## interstitial O$_2$ in low-density a-InGaZnO$_4$ (4.75 g/cm³), site bordering a void, geometry at charge 0: spin-triplet O$_2$, one O without metal bonds, the other with d(O–Zn) = 2.45 Å
HSE results
remark: a learned potential made the glass; not checked against measurements, and a related check on crystals missed; one site in one model; includes a lasting rearrangement of the glass
charge-state transition level (0/2−) under the CBM: 0.28 eV
charge-state transition level (0/−) under the CBM: 0.59 eV
charge-state transition level (−/2−) under the CBM: -0.03 eV

## self-trapped holes (a peroxide at charge +2) in amorphous In-Ga-Zn oxide (In:Ga:Zn = 1:1:2), mean over sites at the top of the valence band
r²SCAN results
remark: a learned potential made the glass; not checked against measurements, and a related check on crystals missed
charge-state transition level (2+/0) under the CBM: 1.63 eV
charge-state transition level (2+/0) referenced to the VBM: -0.27 eV

## interstitial H in amorphous In-Ga-Zn-O with an In:Ga:Zn atomic ratio of 2:1:1, 171-atom cell, configuration 2
r²SCAN results
remark: a learned potential made the glass; not checked against measurements; the RPA puts such levels lower in energy
charge transition level ε(+1/-1) below the CBM using the lowest-energy site of each charge state (-1 state restricted to the hydride): -1.06 eV
defect level +1/-1 below E$_C$ (positive = below the CBM), with each charge state at its minimum-energy site: -0.66 eV

## interstitial O$_2$ in a-InGaZnO with In:Ga:Zn = 10:1:1, site bordering a void, geometry at charge 0: spin-triplet O$_2$, one O without metal bonds, the other with d(O–In) = 2.43 Å
HSE results
remark: a learned potential made the glass; not checked against measurements, and a related check on crystals missed; one site in one model
charge-state transition level (0/2−) under the CBM: 0.36 eV
charge-state transition level (0/−) under the CBM: 0.52 eV
charge-state transition level (−/2−) under the CBM: 0.20 eV

## missing oxygen atom in amorphous Ga-Zn oxide with an Ga-to-Zn atomic ratio of 1:2, 156-atom cell, configuration 5
HSE06 (relaxed in HSE06) results
remark: a learned potential made the glass; not checked against measurements; the RPA puts such levels lower in energy
defect level +2/0 below E$_C$ (positive = below the CBM), with each charge state at its minimum-energy site: 0.19 eV

## N_O defect in a-In-Zn-O (In/Zn = 2/1), at an O site with original Zn–O bonds of 1.96 and 2.04 Å and In–O bonds of 2.13 and 2.20 Å
r²SCAN results
remark: a learned potential made the glass; not checked against measurements, and a related check on crystals missed; a single hole may be bound too weakly; one site in one model
charge-state transition level (+/0) under the CBM: 0.72 eV
charge-state transition level (0/−) under the CBM: 0.31 eV
charge-state transition level (+/0) referenced to the VBM: 0.22 eV
charge-state transition level (0/−) referenced to the VBM: 0.63 eV

## O_i defect in amorphous In-Ga oxide, cation ratio In:Ga = 1:5, mean across sites
HSE06 (relaxed in HSE06) results
remark: a learned potential made the glass; not checked against measurements, and a related check on crystals missed; the RPA puts such levels lower in energy
charge-state transition level (0/2−) under the CBM: 1.38 eV

## missing oxygen atom in amorphous Ga-Zn oxide with an Ga-to-Zn atomic ratio of 1:1, 162-atom cell, configuration 1
HSE results
remark: a learned potential made the glass; not checked against measurements; the RPA puts such levels lower in energy
defect level +2/0 below E$_C$ (positive = below the CBM), with each charge state at its minimum-energy site: 0.05 eV

## N_O defect in a-In-Zn-O (In/Zn = 1/1), O site, first-shell In at 2.10, 2.14, 2.17 and 2.18 Å in the undefected cell
r²SCAN results
remark: a learned potential made the glass; not checked against measurements, and a related check on crystals missed; a single hole may be bound too weakly; one site in one model
charge-state transition level (+/0) under the CBM: -0.09 eV
charge-state transition level (0/−) under the CBM: 0.61 eV
charge-state transition level (+/0) referenced to the VBM: 0.98 eV
charge-state transition level (0/−) referenced to the VBM: 0.28 eV

## self-trapped holes (a peroxide at charge +2) in amorphous In-Ga-Zn oxide (In:Ga:Zn = 2:1:2), on atoms within a few Å of an O site at the top of the valence band, originally bonded to Zn at 1.98 Å, In at 2.13 Å, In at 2.14 Å
HSE06 (relaxed in HSE06) results
remark: a learned potential made the glass; not checked against measurements, and a related check on crystals missed; one site in one model
charge-state transition level (2+/0) under the CBM: 1.12 eV
charge-state transition level (2+/0) referenced to the VBM: 1.32 eV

## interstitial H in amorphous Ga2O3, 180-atom sample no. 4
HSE06 (relaxed in HSE06) results
remark: a learned potential made the glass; not checked against measurements; the RPA puts such levels lower in energy
charge transition level ε(+1/-1) below the CBM using the lowest-energy site of each charge state (-1 state restricted to the hydride): 0.09 eV
defect level +1/-1 below E$_C$ (positive = below the CBM), with each charge state at its minimum-energy site: 0.10 eV

## missing oxygen atom in amorphous In-Ga oxide with an In-to-Ga atomic ratio of 1:1, 180-atom cell, configuration 7
HSE results
remark: a learned potential made the glass; not checked against measurements; the RPA puts such levels lower in energy; corrected for the glass's own relaxation
defect level +2/0 below E$_C$ (positive = below the CBM), with each charge state at its minimum-energy site: -0.15 eV